Simulation summary

Task: estimate the PBE result for InAl$_2$NSb$_2$ (space group I-4m2).
Answer: density of states within about 0.2 eV of the Fermi level 0.362 states/eV per atom

Task: estimate the PW91 result for SnGe (space group Fmmm) (under +1.5% shear between [010] and [100]).
Answer: density of states within about 0.2 eV of the Fermi level 0.405 states/eV per atom

Task: estimate the PBE result for CdCuO$_2$ (space group Pmc2$_1$).
Answer: computed band gap 0.00 eV

Q: What does GFN1-xTB (tight binding) give for Ti$_2$CN (space group P4/mmm) ((100) biaxial strain, ε = +0.5%)?
A: The energy relative to the unstrained cell is 0.847 meV/atom and the mean in-plane stress, positive in tension is 2.213 GPa.

Task: estimate the PBEsol result for NbP (space group P-6m2) (-2.25% biaxial strain in the (10-10) plane).
Answer: lowest optical phonon at the zone centre (negative if imaginary) 370.7 cm⁻¹

Q: What does r²SCAN give for InAlO3 (space group R3c) (on the lattice of BiAlO3)?
A: The computed smallest direct gap is 2.538 eV.

Q: What does PBEsol give for TiVMnRu (space group P4mm)?
A: The density is 8.255 g/cm³, the mean distance to the nearest neighbour is 2.522 Å, the lattice constant a is 2.941 Å, the lattice constant c is 5.926 Å and the mean distance from the Ru site to its 14 nearest neighbours is 2.744 Å.

Task: estimate the PBEsol result for Rb$_4$KNaAu$_2$O$_2$ (space group P4/mmm) ((001) biaxial strain, ε = -4.5%).
Answer: strain normal to the (001) plane 2.020 %